formula	system	method	remark	result
bare monoclinic HfO2(-111)	N atom (in C2H6N; bonded to 2 C, and to Hf of the surface) of the adsorbed product of the step SiH(NMe2)3 → SiH(NMe2)2* + NMe2*, coverage 0.76 per nm²	HSE06 ΔSCF on r2SCAN+rVV10 geometries	not checked against measurements; the product may have lower forms	ΔEB(N 1s) relative to gas-phase 3DMAS (N bound to 2 C and Si) -1.58 eV
Si4O5N2 on (001) silicon	N atom (bonded to 3 Si at 1.71 to 1.73 Å; 3.4 Å from the defect's centre; 1.9 Å into the amorphous Si4O5N2 from the interface) at an N dangling bond (backed by two Si) with added F (charge 0; 5.0 Å into the amorphous Si4O5N2 from the interface) in a stack	r2SCAN ΔSCF on HSE06 geometries	atoms' shifts narrowly missed their lab check; one small model of the interface	EB(N 1s, with defect) − EB(N 1s, same atom without defect) 0.21 eV